First-principles data

At the vdW-DF2 level, adsorbed GeH$_{4}$ on clean NiAl(110) (coverage 1.08 per nm², reacted: split into GeH3 (on Ni) and H (on Ni), 1 Ge-H bond opened) (remark: the same calculation in r2SCAN+rVV10 missed its lab check; other products may be lower) shows a reactive chemisorption energy, gas-phase reference (negative = exothermic) of -0.16 eV.

At the r²SCAN+rVV10 level, Ga/Nb-codoped ZrO$_{2}$ in the antipolar Pbca phase, 3.12 cation% Ga and 3.12 cation% Nb (stress-free, one quasi-random Zr30GaNbO64 cell) shows an effective coordination number around Ga of 5.8, an average bond length l$_{av}$ of Ga of 2.047 Å, an effective coordination number around Zr of 6.8, an average bond length l$_{av}$ of Zr of 2.148 Å, an effective coordination number around Nb of 6.6 and an average bond length l$_{av}$ of Nb of 2.047 Å.

At the harmonic transition-state theory on rev-vdW-DF2 level, the reaction Cu(iPr-amd)* + O* → Cu* + CH3CH(CH3)NC(CH3)(O)NCH(CH3)CH3* on Cu(111) (iPr-amd: N,N'-diisopropylacetamidinate) (remark: this method missed its lab check on barriers) shows a log₁₀(k$_{1}$/s⁻¹), forward step, per site with θ = 1 for each adsorbed reactant, T = 200 °C of -5.0, a log₁₀(k$_{1}$/s⁻¹), forward step, per site with θ = 1 for each adsorbed reactant, T = 300 °C of -2.0, a log₁₀(k$_{1}$/s⁻¹), forward step, per site with θ = 1 for each adsorbed reactant, T = 400 °C of 0.1 and a log10 k$_{b}$ (s⁻¹ per site, unit coverages) at 300 °C of 11.7.

At the transition-state theory on r²SCAN+rVV10 level, the reaction Mo(PhEt)2 → Mo(PhEt)* + PhEt* (Mo(PhEt)2 = bis(ethylbenzene)molybdenum) at a full inhibitor layer of trimethoxy(propyl)silane (bound by Si(nPr)(OMe)3 → SiC5H13O2* + CH3O*; 1.7 per nm²), less one molecule per cell, on bare TiN(100) (1.78 nm² cell, gas at 10 Pa) (remark: not checked against measurements; a spectator ligand has slipped on or left its metal; an unconfirmed saddle; its electronic state is in doubt; with estimated vibrations) shows a log10 of the attempt frequency for reaction from the adsorbed state in s⁻¹ at 250 °C of 12.8 and a log10 of the first-order rate constant for reaction of the adsorbed species, in s⁻¹, at 250 °C of -6.1.

According to r²SCAN-D4//ωB97X-D3(BJ), the gas-phase dissociative electron attachment e⁻ + BH2(tBu) → BH(tBu)⁻ + H (remark: not checked against measurements; a ground state's spin is unsure) has a minimum energy thermochemically required for the reaction at 0 K of 4.19 eV.

At the B2GP-PLYP-D3(BJ)//ωB97X-D3(BJ) level, the gas-phase dissociative electron attachment e⁻ + ZnMeF → ZnMe⁻ + F (remark: not checked against measurements) shows a minimum energy thermochemically required for the reaction at 0 K of 4.73 eV.

According to r²SCAN+rVV10, a free-standing Hf$_{0.5}$Zr$_{0.5}$O$_{2}$ slab (parent phase: monoclinic P21/c, orientation: (010), cation layers: 6) (Hf and Zr in alternate planes, with 2 H2O taken up on each face per 27 Å² cell) (remark: not checked against measurements) has a Δd_1,2/d$_{bulk}$ (cation layers counted from the surface, average of both surfaces) of 0.2 %, a Δd_2,3/d$_{bulk}$ (cation layers counted from the surface, average of both surfaces) of 0.1 % and a Δd_3,4/d$_{bulk}$ (cation layers counted from the surface, average of both surfaces) of 0.0 %.

According to transition-state theory on optB88-vdW//r²SCAN+rVV10, the reaction O-H* + Ru(tmm)(CO)3 → O-Ru(CO)3(tmm·H)* (Ru(tmm)(CO)3 = tricarbonyl(trimethylenemethane)ruthenium) at a full inhibitor layer of aniline (bound by aniline → C6H6N* + H*; 1.4 per nm²), less one molecule per cell, on dried amorphous SiO$_{2}$ surface exposing strained Si sites (free OH density 1.4 nm⁻²) (1.45 nm² cell, gas at 10 Pa) (remark: not checked against measurements; one patch of a glass that a learned potential made; the slab has a lower form; with estimated vibrations) has an Arrhenius activation energy E$_{a}$ with the adsorbed state as initial state, T = 250 °C of 0.99 eV, a log10 of the first-order rate constant for reaction of the adsorbed species, in s⁻¹, at 250 °C of 2.9, a lg(k$_{rev}$/s⁻¹), T = 250 °C of 0.7 and a log10 of the site-normalised forward rate (s⁻¹) at 250 °C, reverse step neglected of -3.5.

At the r²SCAN on HSE06 geometries level, a Cr atom occupying a Ga lattice site ($\mathrm{Cr_{Ga}}$) in wurtzite gallium nitride (charge 0, spin 3/2, about C1 symmetry, nucleus: Ga with 4 N at 1.94 to 1.95 Å, 3.21 Å from the atom with the most spin) shows a nuclear quadrupole coupling constant (NQCC) of gallium-69 of -2.29 MHz and a spin-up minus spin-down electron count in the atom's Voronoi cell of 0.015 electrons.

At the a collision-limit estimate on PBE0-D3(BJ) level, the gas-phase reaction SnCl4(PMe3) → SnCl4 + PMe3 (remark: not checked against measurements) shows a log₁₀ of the upper-bound high-pressure-limit rate coefficient in s⁻¹ at 200 °C of 7.7, a log₁₀ of the upper-bound high-pressure-limit rate coefficient in s⁻¹ at 300 °C of 9.5 and a log₁₀ of the upper-bound high-pressure-limit rate coefficient in s⁻¹ at 400 °C of 10.8.

At the DFT (PBEsol) level, a graphene-supported single Ag adatom (remark: the same calculation in r2SCAN+rVV10 missed its lab check on barriers) shows an E$_{a}$ for hopping along the fast-diffusion direction of 0.002 eV.

According to HSE06 on r²SCAN geometries, an O vacancy (charge +1; the missing O was bonded to 2 Ga and 1 Zn; nearest metals Zn at 1.6 Å, Ga at 1.7 Å, Ga at 2.7 Å, Ga at 3.2 Å and Ga at 3.5 Å) in amorphous ternary oxide containing gallium and zinc in a mole ratio of 2 to 1 (remark: not checked against measurements; a learned potential made the glass; this form is never the stable one in HSE06) has a standard deviation σ of the entire In, Ga and H hyperfine pattern in ESR of 95.4 mT, an rms EPR linewidth ΔB$_{rms}$ (whole pattern, In, Ga and H hyperfine structure, top-contributing nucleus left out) of 1.3 mT and a spin delocalization (participation ratio, fraction of the ~170-atom cell) of 0.029.